DFT results

With DFT-r2SCAN, we obtain for Y3Zn3Al2 (Cmcm) a magnetic moment of 0.05 μ_B/atom.
Calculations on Sc12Mn5C15 (P-62m) with DFT-r2SCAN yield a magnetic moment of 0.08 μ_B/atom.
Calculations on SrCuCo2F8 (Cmmm) with r²SCAN+U yield a magnetic moment of 0.00 μ_B/atom.
Calculations on Sr3Ti5O12 (C2/c) with r²SCAN+U yield a magnetic moment of 0.00 μ_B/atom.
Calculations on NaPuO2 (C2/c) with r²SCAN+U yield a magnetic moment of 1.25 μ_B/atom.
With DFT-r2SCAN, we obtain for Hf2MnFe3 (P6_3/mmc) a magnetic moment of 1.20 μ_B/atom.
With DFT-r2SCAN, we obtain for Am3SbO7 (P-1) a magnetic moment of 1.64 μ_B/atom.
Calculations on CoBi3 (P21/c) with r²SCAN+rVV10 yield a magnetic moment of 0.00 μ_B/atom.
Calculations on Sc8CoZn3 (P6_3mc) with DFT-r2SCAN yield a magnetic moment of 0.00 μ_B/atom.
With r²SCAN+rVV10, we obtain for UZrSe4 (C2/m) a magnetic moment of 0.33 μ_B/atom.
Calculations on LiCuUTe3 (P21/m) with r²SCAN+rVV10 yield a magnetic moment of 0.00 μ_B/atom.
Calculations on TiCu2 (Cmcm) with DFT-r2SCAN yield a magnetic moment of 0.00 μ_B/atom.